We ran optB88-vdW on hcp Au (space group P63/mmc) (+0.5% biaxial strain in the (11-20) plane) and found that its total energy per atom referenced to zero strain is 0.018 meV atom⁻¹ and its mean biaxial stress (tension positive) is 0.148 GPa.